Calculated properties

Within PBE, K2MoTe4 (space group I-42m) is found to have a theoretical offset of the lowest direct gap above the band gap E_g in a free-standing single layer of 0.00 eV, a depth of the highest occupied state below the vacuum level in an isolated layer of 5.23 eV, a work function difference ΔΦ between the two faces of a free-standing layer of 0.00 eV, a theoretical bandgap difference ΔE_g (isolated layer minus bulk crystal) of 0.95 eV and a net magnetic moment per unit area of a freestanding monolayer of 0 μB per nm².
Within optB86b-vdW, LiOH (space group P4/nmm) is found to have a theoretical offset of the lowest direct gap above the band gap E_g in a free-standing single layer of 0.00 eV, a depth of the highest occupied state below the vacuum level in an isolated layer of 5.23 eV, a work function difference ΔΦ between the two faces of a free-standing layer of 0.00 eV, a theoretical bandgap difference ΔE_g (isolated layer minus bulk crystal) of -0.57 eV and a net magnetic moment per unit area of a freestanding monolayer of 0 μB per nm².
LuOCl (space group Pmmn) was studied in optB86b-vdW, where its theoretical offset of the lowest direct gap above the band gap E_g in a free-standing single layer equals 0.00 eV, its depth of the highest occupied state below the vacuum level in an isolated layer equals 8.20 eV, its work function difference ΔΦ between the two faces of a free-standing layer equals 0.00 eV, its theoretical bandgap difference ΔE_g (isolated layer minus bulk crystal) equals 0.18 eV and its net magnetic moment per unit area of a freestanding monolayer equals 0 μB per nm².
InSBr (space group P3m1) was studied in r2SCAN+rVV10, where its theoretical offset of the lowest direct gap above the band gap E_g in a free-standing single layer equals 0.29 eV, its depth of the highest occupied state below the vacuum level in an isolated layer equals 7.24 eV, its work function difference ΔΦ between the two faces of a free-standing layer equals 0.35 eV, its theoretical bandgap difference ΔE_g (isolated layer minus bulk crystal) equals 0.27 eV and its net magnetic moment per unit area of a freestanding monolayer equals 0 μB per nm².
Within optB86b-vdW, HSi2O3Cl (space group R3) is found to have a theoretical offset of the lowest direct gap above the band gap E_g in a free-standing single layer of 0.04 eV, a depth of the highest occupied state below the vacuum level in an isolated layer of 7.94 eV, a work function difference ΔΦ between the two faces of a free-standing layer of 0.88 eV, a theoretical bandgap difference ΔE_g (isolated layer minus bulk crystal) of 0.25 eV and a net magnetic moment per unit area of a freestanding monolayer of 0 μB per nm².
Within r2SCAN+rVV10, Na2Hf(OH)6 (space group R-3) (orbitals: H Hf Na O) is found to have a theoretical offset of the lowest direct gap above the band gap E_g in a free-standing single layer of 0.00 eV, a depth of the highest occupied state below the vacuum level in an isolated layer of 5.89 eV, a work function difference ΔΦ between the two faces of a free-standing layer of 0.00 eV, a theoretical bandgap difference ΔE_g (isolated layer minus bulk crystal) of -0.38 eV and a net magnetic moment per unit area of a freestanding monolayer of 0 μB per nm².
Within r2SCAN+rVV10, beta-PbO (space group Pbcm) is found to have a theoretical offset of the lowest direct gap above the band gap E_g in a free-standing single layer of 0.10 eV, a depth of the highest occupied state below the vacuum level in an isolated layer of 5.07 eV, a work function difference ΔΦ between the two faces of a free-standing layer of 0.00 eV, a theoretical bandgap difference ΔE_g (isolated layer minus bulk crystal) of 0.72 eV and a net magnetic moment per unit area of a freestanding monolayer of 0 μB per nm².
Within r2SCAN+D3, CuNBr (space group P-3m1) is found to have a theoretical offset of the lowest direct gap above the band gap E_g in a free-standing single layer of 0.53 eV, a depth of the highest occupied state below the vacuum level in an isolated layer of 6.12 eV, a work function difference ΔΦ between the two faces of a free-standing layer of 0.00 eV, a theoretical bandgap difference ΔE_g (isolated layer minus bulk crystal) of 0.05 eV and a net magnetic moment per unit area of a freestanding monolayer of 0 μB per nm².
Within r2SCAN+rVV10, TiAs2S5 (space group C2) is found to have a theoretical offset of the lowest direct gap above the band gap E_g in a free-standing single layer of 0.00 eV, a depth of the highest occupied state below the vacuum level in an isolated layer of 5.75 eV, a work function difference ΔΦ between the two faces of a free-standing layer of 0.00 eV, a theoretical bandgap difference ΔE_g (isolated layer minus bulk crystal) of 0.30 eV and a net magnetic moment per unit area of a freestanding monolayer of 0 μB per nm².
LiHSO4 (space group P1) was studied in r2SCAN+rVV10, where its theoretical offset of the lowest direct gap above the band gap E_g in a free-standing single layer equals 0.38 eV, its depth of the highest occupied state below the vacuum level in an isolated layer equals 8.12 eV, its work function difference ΔΦ between the two faces of a free-standing layer equals 0.75 eV, its theoretical bandgap difference ΔE_g (isolated layer minus bulk crystal) equals 0.26 eV and its net magnetic moment per unit area of a freestanding monolayer equals 0 μB per nm².
BeTe2 (space group P-421m) was studied in rVV10, where its theoretical offset of the lowest direct gap above the band gap E_g in a free-standing single layer equals 0.13 eV, its depth of the highest occupied state below the vacuum level in an isolated layer equals 5.69 eV, its work function difference ΔΦ between the two faces of a free-standing layer equals 0.00 eV, its theoretical bandgap difference ΔE_g (isolated layer minus bulk crystal) equals 0.78 eV and its net magnetic moment per unit area of a freestanding monolayer equals 0 μB per nm².
TiAs2Se2S3 (space group C2) was studied in vdW-DF-cx, where its theoretical offset of the lowest direct gap above the band gap E_g in a free-standing single layer equals 0.00 eV, its depth of the highest occupied state below the vacuum level in an isolated layer equals 5.37 eV, its work function difference ΔΦ between the two faces of a free-standing layer equals 0.00 eV, its theoretical bandgap difference ΔE_g (isolated layer minus bulk crystal) equals 0.20 eV and its net magnetic moment per unit area of a freestanding monolayer equals 0 μB per nm².